Q: What does DFT (r2SCAN) give for Sc4GeS2 in Pnma?
A: The rigidity modulus is 55 GPa and the Young's modulus E is 137 GPa.

Q: What does r²SCAN, Reuss's bound at 300 K give for tetragonal BiIr2Sm5 in I4/mcm?
A: The bulk modulus in the Reuss approximation at T = 300 K from the r2SCAN meta-GGA is 53.3 GPa.